a-InGaZnO4 (cooling rate 3 K/ps), Ga atom (neighbours O at 1.83, 1.85 and 1.90 Å; nearest metal Ga at 3.12 Å; 1.83 Å from the defect) with the most spin in its sphere at an O vacancy (charge +1; the missing O was bonded to 1 Ga and 3 Zn; nearest metals Ga at 1.8 Å, Zn at 2.1 Å, Zn at 2.9 Å, Zn at 3.1 Å and Ga at 3.3 Å)
functional: HSE06 on r2SCAN geometries
remark: a learned potential made the glass; it may ionize in a larger cell; this form is never the stable one in HSE06
net s spin on the atom (in its PAW sphere): 0.120 electrons
net p spin on the atom (in its PAW sphere): 0.118 electrons
net d spin on the atom (in its PAW sphere): 0.004 electrons